Computed values

Formula; Symmetry; Method; D(E) averaged from about 0.2 eV below to about 0.2 eV above EF [states/eV per atom]
Sn2IrCa; Cmcm; BEEF-vdW; 0.384
AlHg7; Fm-3m; WC; 0.278